DFT results

Task: estimate the BLYP result for a CaP4(010) slab (P2_1/c, No. 14) (7.7 Å thick film).
Answer: electron affinity χ 3.28 eV

Task: estimate the GW (G0W0@r²SCAN) result for Mg2STe (R3m).
Answer: computed maximum bandgap in the neighbourhood of the Fermi energy 2.860 eV and computed electronic gap between occupied and empty levels 2.860 eV

Task: estimate the DFT-HSE06 result for P substituting for S in Cd4MnS4Se (I-4) (8.33% P).
Answer: computed maximum bandgap in the neighbourhood of the Fermi energy 0.889 eV, computed electronic gap between occupied and empty levels 0.640 eV, cell spin magnetic moment 14 Bohr magnetons and highest spin moment of any atom 4.461 Bohr magnetons

Task: estimate the optB88-vdW result for Ti3ZrC2Se2 (P3m1, No. 156).
Answer: computed electronic gap between occupied and empty levels 0.000 eV

Task: estimate the MACE-MPA-0 (machine-learned potential) result for Hf2ZrO (C2).
Answer: formation energy -1.44 eV per atom

Q: What does r²SCAN+D3(BJ)-ATM give for a 2D form of InGeS3 (P-31m, No. 162) (4L)?
A: The valence band maximum below the vacuum level is 6.42 eV.

Task: estimate the DFT-r2SCAN result for a neutral Ge vacancy in Yb4Os7Ge6 (Im-3m) (34-atom cell).
Answer: average outward displacement of the defect's nearest neighbors -0.086 angstrom and maximum displacement of a host atom from its unrelaxed position 0.158 angstrom

When undoped InSb (cubic, F-43m) is measured, the band gap is 0.18 eV (300 K).
Q: What does HISS give for a gadolinium substitutional on indium in zinc blende InSb (F-43m, No. 216) (1 out of 16)?
A: The computed maximum bandgap in the neighbourhood of the Fermi energy is 0.918 eV, the computed electronic gap between occupied and empty levels is 0.918 eV, the cell spin magnetic moment is 7 Bohr magnetons and the highest spin moment of any atom is 7.119 Bohr magnetons.

Task: estimate the r²SCAN+rVV10+SOC result for NbAu3Te4 (P-43m, No. 215).
Answer: computed maximum bandgap in the neighbourhood of the Fermi energy 1.120 eV and computed electronic gap between occupied and empty levels 1.120 eV

Task: estimate the DFT-HSE06 result for an Al2Cu4AgNi(11-20) slab (R3m, No. 160) (4.1 Å thick film).
Answer: work function 4.40 eV

Task: estimate the BEEF-vdW result for a BiInCs2I6(10-10) slab (R-3, No. 148) (7.7 Å thick film).
Answer: valence band maximum below the vacuum level 5.72 eV

Task: estimate the DFT-r2SCAN result for an Al3GaAs3Sb(11-20) slab (P3m1, No. 156) (10.2 Å thick film).
Answer: valence band maximum below the vacuum level 5.26 eV

Task: estimate the GW (G0W0@r²SCAN) result for Ga2In2SSe3 (P3m1, No. 156).
Answer: computed maximum bandgap in the neighbourhood of the Fermi energy 1.746 eV and computed electronic gap between occupied and empty levels 1.746 eV

Task: estimate the DFT-HSE06 result for a nickel substitutional on iron in GaFe2Sr3O9 (P-3m1, No. 164) (1 out of 6) (remark: doubtful: it includes the strain energy of another functional's geometry).
Answer: substitutional energy 2.47 eV

Q: What does DFT-HSE06 give for CoFeSb4 (P2/m, No. 10)?
A: The net magnetic moment μ is 0.25 μB/atom.

Q: What does optB88-vdW give for an Al3PdIr2Zr3(10-10) slab (P-62m, No. 189) (18.5 Å thick film)?
A: The work function is 3.67 eV.